Computed values

| crystal | space group | case | theory | remark | result |
|---|---|---|---|---|---|
| zinc-blende SiGe | F-43m | N on Si's site, an ordered alloy, net spin 0 μB at charge +1 and 1 μB at charge 0 | r2SCAN + one-dimensional multiphonon theory with HSE06 coupling | other routes probably dominate; such values missed their lab check badly, and real capture can be far faster | hole capture cross-section σ_p at room temperature via direct multiphonon emission, defect charge q = 0 before capture 5.9e-23 cm² |
| cubic silicon | Fd3̄m | (111) ISF, under 3% tensile strain along the plane's normal, counting the work against that constant stress | r²SCAN | - | dilatation normal to the fault plane 0.029 Å |
| a-SiO₂ slab with 4.1 surface OH per nm² | - | reaction O-[C3H9Si]* + SiH(NMe2)3 → O-SiH(NMe2)2* + [C3H9Si]NMe2 (SiH(NMe2)3 = tris(dimethylamino)silane) at a full inhibitor layer of (dimethylamino)trimethylsilane (bound by SiMe3(NMe2) + H* → SiC3H9* + C2H7N; 2.8 per nm²), less one molecule per cell,, 1.45 nm² cell, gas at 10 Pa | transition-state theory on rev-vdW-DF2//r2SCAN+rVV10 | not checked against measurements; one patch of a glass that a learned potential made; the slab has a lower form; with estimated vibrations | log10(k/s⁻¹) from the adsorbed state at 250 °C -12.7 |
| cluster of 3 Mo atoms on the bare TaC(100) surface | - | lowest form found, unreacted with the surface | RPBE | the same calculation in r2SCAN+rVV10 missed its lab check | energy gain per atom on clustering of isolated adatoms (positive if clustering is favorable) 1.19 eV; E_detach (one atom to an isolated adatom) 1.61 eV; formation energy per atom with respect to bulk metal 1.66 eV; binding energy per atom relative to free atoms (positive = bound) 3.99 eV |
| single Ru adatom on 1L-WS₂ | - | - | transition-state theory on HSE06//r2SCAN+rVV10 with r2SCAN+rVV10's prefactor | the same calculation in r2SCAN+rVV10 missed its lab check on barriers | per-path rate constant for hopping in the lowest-barrier direction at 25 °C 0.15 s⁻¹; per-path rate constant for hopping in the lowest-barrier direction at 100 °C 100 s⁻¹; per-path rate constant for hopping in the lowest-barrier direction at 250 °C 190000 s⁻¹; per-path rate constant for hopping in the lowest-barrier direction at 400 °C 1.2e+07 s⁻¹ |
| cubic nickel monoaluminide | Pm3̄m | Re(Al) defect | PBEsol + defect scattering theory | not checked against measurements; it's magnetic in only some functionals | Δρ_0/c in the dilute limit 20.8 μΩ cm per at.% |
| hexagonal pentatitanium trisilicide | P6₃/mcm | ruthenium diffusion via vacancies, on Ti's site, paired with a vacancy of Ti | r²SCAN | - | transition-state ruthenium magnetic moment 0.06 μ_B; V_rel (saddle point) -3.3 Å3; nearest ruthenium-silicon distance at the transition state 2.49 Å; nearest ruthenium-titanium distance at the transition state 2.54 Å |
| reaction Mo(CH2CHCH2)Cp(CO)2* + O* → Mo(cyclo[CCHCHCHCH])(CH2CHCH2)(CO)2* + OH* on Mo(111) | - | - | r2SCAN+rVV10//rev-vdW-DF2 | this method puts whole depositions too far uphill | ΔE_r (each adsorbed species calculated separately) -0.48 eV |
| aqueous cleavage of the Si-P bond of SiH2(OH)-PH2 (a cluster model of phosphorus-doped silicon) by HF2⁻ | - | 3 further explicit waters, etchant at 1 mol/L, associative path | ωB97M-V/C-PCM//B3LYP-D4 | this method missed its lab check; the change with temperature is unreliable; rough, as its top isn't a saddle | log10(k_Eyring/s⁻¹) per bond at 80 °C with 1 mol/L etchant 3.1 |
| gas-phase DEA reaction GeHF₂Cl + e⁻ → GeHF₂ + Cl⁻ | - | - | CCSD(T)//ωB97X-D3(BJ) | not checked against measurements | thermochemical threshold E_th(0 K) 0.65 eV |
| germanium | - | (V(Ge) + Hᵢ) complex, at the measured lattice, charge -3, C3v symmetry, local vibrational mode: the highest of 2, mainly a stretch of Ge-H | GGA-PBEsol | the cell may be too small | harmonic frequency calculated in the 64-atom host supercell with one k-point 1782 1/cm |
| reaction SiCl(OH)₃(g) → Si(OH)₃(g) + Cl(g) | - | - | PBE0-D3(BJ)//ωB97X-D3(BJ) | not checked against measurements | bond dissociation energy at 0 K 4.96 eV |